Within r²SCAN, Sc2MgRh4Al in P4/mmm is found to have an average volume per atom of 15.2 A^3/atom.